Computed values

[RPBE + Boltzmann transport] iridium(IV) oxide (space group No. 136) (remark: the same calculation in r2SCAN missed its lab check): electron-phonon resistivity at 673 K along [100] = 27.8 μΩ-cm, ρ_ph along the c axis at 673 K = 45.7 μΩ-cm, direction-averaged phonon-limited resistivity at 673 K = 32.0 μΩ-cm
[RPBE + Boltzmann transport] Mo3B2 (space group P4/mbm) (remark: the same calculation in r2SCAN missed its lab check): electron-phonon resistivity at 673 K along [100] = 51.6 μΩ-cm, ρ_ph along the c axis at 673 K = 80.4 μΩ-cm, direction-averaged phonon-limited resistivity at 673 K = 58.6 μΩ-cm
[RPBE + Boltzmann transport] B19 WIr (remark: the same calculation in r2SCAN missed its lab check): electron-phonon resistivity at 673 K along [100] = 27.3 μΩ-cm, phonon-limited electrical resistivity along b at 673 K = 27.0 μΩ-cm, ρ_ph along the c axis at 673 K = 28.5 μΩ-cm, direction-averaged phonon-limited resistivity at 673 K = 27.6 μΩ-cm
[r2SCAN + Boltzmann transport] SrNi3Ge2 (space group P63/mmc) (remark: this method missed its lab check): electron-phonon resistivity at 673 K along [100] = 20.9 μΩ-cm, ρ_ph along the c axis at 673 K = 467 μΩ-cm, direction-averaged phonon-limited resistivity at 673 K = 30.7 μΩ-cm
[r2SCAN + spin-orbit coupling + Boltzmann transport] Ca2Pd3Ge (space group No. 166) (remark: the same calculation in r2SCAN missed its lab check): electron-phonon resistivity at 673 K along [100] = 42.3 μΩ-cm, ρ_ph along the c axis at 673 K = 21.5 μΩ-cm, direction-averaged phonon-limited resistivity at 673 K = 32.0 μΩ-cm
[RPBE + Boltzmann transport] CaPd2P2 (space group No. 139) (remark: the same calculation in r2SCAN missed its lab check): electron-phonon resistivity at 673 K along [100] = 78.7 μΩ-cm, ρ_ph along the c axis at 673 K = 30.6 μΩ-cm, direction-averaged phonon-limited resistivity at 673 K = 51.6 μΩ-cm
[PBEsol + Boltzmann transport] ThCr2Si2-type YIr2Si2 (remark: the same calculation in r2SCAN missed its lab check): electron-phonon resistivity at 673 K along [100] = 53.4 μΩ-cm, ρ_ph along the c axis at 673 K = 24.3 μΩ-cm, direction-averaged phonon-limited resistivity at 673 K = 38.2 μΩ-cm
[PBEsol + Boltzmann transport] LiPd (space group No. 187) (remark: the same calculation in r2SCAN missed its lab check): electron-phonon resistivity at 673 K along [100] = 5.87 μΩ-cm, ρ_ph along the c axis at 673 K = 22.3 μΩ-cm, direction-averaged phonon-limited resistivity at 673 K = 7.79 μΩ-cm
[r2SCAN + spin-orbit coupling + Boltzmann transport] B19 AuCd (remark: the same calculation in r2SCAN missed its lab check): electron-phonon resistivity at 673 K along [100] = 19.1 μΩ-cm, phonon-limited electrical resistivity along b at 673 K = 23.7 μΩ-cm, ρ_ph along the c axis at 673 K = 23.2 μΩ-cm, direction-averaged phonon-limited resistivity at 673 K = 21.8 μΩ-cm
[RPBE + Boltzmann transport] NbAu2 (space group No. 191) (remark: the same calculation in r2SCAN missed its lab check; the lattice has imaginary phonons at 295 K in one or more functionals): electron-phonon resistivity at 673 K along [100] = 73.3 μΩ-cm, ρ_ph along the c axis at 673 K = 37.7 μΩ-cm, direction-averaged phonon-limited resistivity at 673 K = 55.8 μΩ-cm
[RPBE + Boltzmann transport] NiAs-type IrSn (remark: the same calculation in r2SCAN missed its lab check): electron-phonon resistivity at 673 K along [100] = 20.1 μΩ-cm, ρ_ph along the c axis at 673 K = 43.5 μΩ-cm, direction-averaged phonon-limited resistivity at 673 K = 24.5 μΩ-cm